SiO2 on Si(001) (model 2), Si dangling bond (backed by three Si, a centre of the Pb family) with added F near the interface, 1.3 Å into the Si from interface 2 | HISS (remark: one site in one model; shallow levels aren't counted; a lower structure may be missing) | stable charge across the gap of Si 0.00 e
interstitial Si near the interface of HfO2/SiO2 on Si(001), 1.7 Å into the amorphous SiO2 from interface 2, the first interface of SiO2 with HfO2, bonded to 2 O at charge +2, bonded to 3 O + 1 Si at charge 0 | HSE06 (remark: one site in one model; shallow levels aren't counted; includes a wider rearrangement of the stack) | stable charge across the gap of Si 2 e
B on Si's site with added H near the interface of Si4O5N2 on Si(001), 1.1 Å into the Si from interface 1 | HISS (remark: one site in one model; shallow levels aren't counted) | stable charge across the gap of Si 0.00 e